Calculated properties

formula; space group; system; method; single-atom helium binding energy in the host [eV]; relaxation volume Ω_rel of an interstitial helium atom [Å3]; M_tot(host cell + one He atom) − M_tot(host cell) [μB]
YZrNi2; P21/m; interstitial He; DFT-r2SCAN; -1.72; 4.9; 0.00
Zr5Al2Si; Cmcm, no. 63; interstitial He atom (He(i)); DFT-r2SCAN; -1.83; 5.2; 0.00
FeB-type ZrSi; -; interstitial He atom (He(i)); DFT-r2SCAN; -3.52; 6.1; 0.00
delta′-Ti2N; -; interstitial He atom (He(i)); DFT-r2SCAN; -3.16; 3.6; 0.00
La3Ti2N6; I4/mmm; interstitial He; DFT-r2SCAN; -0.93; 2.1; 0.00
Ti5Ga3; P6_3/mcm, no. 193; interstitial He atom (He(i)); DFT-r2SCAN; -1.97; 6.6; -1.64
Ti2W4Al2C5; P-6m2, no. 187; interstitial He atom (He(i)); DFT-r2SCAN; -2.71; 4.0; 0.00
YZrSi2; P2_1/m, no. 11; interstitial He atom (He(i)); DFT-r2SCAN; -2.16; 4.5; 0.00
Ti3Nb2Ge3; P2_1/m, no. 11; interstitial He atom (He(i)); DFT-r2SCAN; -2.18; 5.9; 0.00
YZr4Si3; Cmcm, no. 63; interstitial He atom (He(i)); DFT-r2SCAN; -1.90; 5.5; 0.93
TiPtAl5; P4/mmm, no. 123; interstitial He atom (He(i)); DFT-r2SCAN; -1.39; 3.8; 0.00